We ran r2SCAN meta-GGA on the Ge–vacancy complex (Ge_Si–V_N) in beta-silicon nitride (3-fold Si-coordinated N site, mean distance 1.74 Å, total magnetic moment 0 μB for q = +1 and 1 μB for q = 0, metastable configuration for q = 0) (remark: such barriers missed their lab check, and real ones can be far lower) and found that its classical electron trapping barrier from configuration-coordinate potential energy curves, defect charge +1 before capture is 0.78 eV, its Marcus electron-capture barrier, q = +1 is 0.64 eV, its classical activation energy for hole capture at charge 0, from the CC diagram is 1.38 eV and its E_b (Marcus), hole capture, q = 0 is 1.19 eV.

We ran HISS on an O vacancy (V_O) in ordered Hf0.5Zr0.5O2 [Pc] (2Hf+1Zr-coordinated O site (mean 2.11 Å), net spin polarization 0 μB in the +2 charge state and 1 μB in the +1 charge state) (remark: the host also self-traps holes; such barriers missed their lab check, and real ones can be far lower) and found that its classical activation energy for hole capture at charge +1, from the CC diagram is 2.36 eV and its E_b (Marcus), hole capture, q = +1 is 1.91 eV.